Calculated properties

r2SCAN+rVV10 predicts that the (10-14) surface of YZnSn [P63/mmc] has an E_vac − E_F of 4.21 eV.